When MoNi (P4/nmm) (on the lattice of TaNi) is calculated with DFT-HSE06 (remark: without LO-TO splitting), the ω_max(Γ) is 177 1/cm.